DFT results

triply charged cation [Al(H₂O)₆]³⁺ in water, octahedral structure, 2S + 1 = 1 by ωB97M-V/SMD//B3LYP-D4 with no outer waters => IAO partial charge of Al 1.60 e, mean IAO partial charge on the H₂O ligands 0.23 e, IAO charge on the most positive H 0.462 e
[Al(HP₂O₇)(OH)(H₂O)₃]⁻ anion in water, octahedral, singlet, ligand bound by 2 phosphoryl O, protonated at phosphoryl O; ligand, in any protonation state: pyrophosphate by ωB97M-V/SMD//B3LYP-D4 with no outer waters => IAO partial charge of Al 1.44 e, Σq_IAO over the HP₂O₇ ligand -2.40 e, IAO charge on the hydroxide ligand -0.54 e, mean IAO partial charge on the H₂O ligands 0.17 e, IAO charge on the most positive H 0.447 e